When N in an interstitial position complexed with N in an interstitial position in 4H-SiC in P63mc (4H polytype, charge +1, spin 1/2, about C1 symmetry, nucleus: C with 2 N at 1.39 to 1.43 Å and 3 Si at 1.90 to 2.24 Å, 1.43 Å from the atom with the most spin) is calculated with r²SCAN on HSE06 geometries (remark: this charge is never the stable one; in a test radical the isotropic part was over 25% off the all-electron value), the ¹³C isotropic hyperfine parameter a_iso is -3.12 MHz and the ¹³C anisotropic hyperfine parameter b (A∥ = a + 2b) is 19.5 MHz.